Computed values

When the (011) orthorhombic CaMgB<sub>14</sub> surface (Imma) (terminated by CaB<sub>2</sub> over 2 B, from the bulk band edges) is calculated with r2SCAN, the valence band maximum below the vacuum level is 4.85 eV.
We ran r2SCAN on a neutral tantalum vacancy in tetragonal TaMo<sub>2</sub>B<sub>2</sub> (P4/mbm) (Ta-rich conditions) and found that its E<sub>form</sub> is 1.85 eV.
We ran r2SCAN+rVV10 on the (10-1) monoclinic Sb<sub>2</sub>AsS<sub>2</sub> surface (C2/m) (terminated by S over Sb) and found that its specific surface energy is 0.57 J m⁻².
When the (11-20) hexagonal Y<sub>3</sub>Sc<sub>3</sub>NiTe<sub>2</sub> surface (P-62m) (terminated by 2 Sc over NiTe<sub>2</sub>) is calculated with r2SCAN, the work function φ is 2.93 eV.
We ran r2SCAN with HSE06 band edges on S on As's site in MgAs2 (I4122) and found that its E(+/0) - E<sub>VBM</sub> is 1.17 eV, its E<sub>CBM</sub> - E(+/0) is 0.31 eV, its E(0/-) - E<sub>VBM</sub> is 1.27 eV and its E<sub>CBM</sub> - E(0/-) is 0.22 eV.
We ran HSE06 on the (101) monoclinic PbZr<sub>3</sub>O<sub>7</sub> surface (P2<sub>1</sub>/m) (terminated by O over PbZr, from the bulk band edges) and found that its EA is 1.94 eV.
We ran r2SCAN on the (010) monoclinic ZrF<sub>4</sub> surface (P2<sub>1</sub>/c) (terminated by 2 F over ZrF, from the bulk band edges) and found that its valence band maximum below the vacuum level is 11.24 eV.
We ran r2SCAN with HSE06 band edges on an oxygen vacancy in tetragonal Sc<sub>2</sub>TeO<sub>6</sub> (P4<sub>2</sub>/mnm) (Wyckoff 4f, x = 0.29, y = 0.29, z = 0, most favourable chemical potentials for this defect) (remark: further charges may be stable) and found that its E<sub>form</sub> (E<sub>F</sub> at midgap) is 2.28 eV.
When the (10-1) monoclinic HfZr<sub>5</sub>N<sub>6</sub> surface (C2/m) (terminated by HfZr<sub>5</sub>N<sub>6</sub> over HfZr<sub>5</sub>N<sub>6</sub>) is calculated with r2SCAN, the change in distance of the outermost N atoms from the slab midplane on relaxation is 0.06 Å, the change in distance of the outermost Hf atoms from the slab midplane on relaxation is -0.12 Å and the change in distance of the outermost Zr atoms from the slab midplane on relaxation is -0.12 Å.
When an indium dopant on a hafnium site next to an oxygen vacancy in baddeleyite-type HfO<sub>2</sub> is calculated with r2SCAN, the lowest energy found at a separation of 3.57 Å relative to the nearest-neighbor pair (charge state +1) is 0.60 eV, the lowest energy found at a separation of 3.73 Å relative to the nearest-neighbor pair (charge state +1) is 0.70 eV, the lowest energy found at a separation of 3.92 Å relative to the nearest-neighbor pair (charge state +1) is 0.61 eV, the lowest energy found at a separation of 4.28 Å relative to the nearest-neighbor pair (charge state +1) is 0.64 eV, the lowest energy found at a separation of 4.52 Å relative to the nearest-neighbor pair (charge state +1) is 0.64 eV and the lowest energy found at a separation of 4.77 Å relative to the nearest-neighbor pair (charge state +1) is 0.61 eV.
When a (001)-oriented surface of thenardite (Na<sub>2</sub>SO<sub>4</sub>) (Fddd) (terminated by 2 O over Na<sub>2</sub>S) is calculated with r2SCAN, the specific surface energy is 0.39 J m⁻².
We ran r2SCAN on a self-trapped hole in SrTaF7 (P21/m) and found that its trapping energy is 1.61 eV, its level energy relative to the VBM (E − E<sub>VBM</sub>) is 4.19 eV and its structural distortion energy ΔE<sub>dist</sub> is 2.58 eV.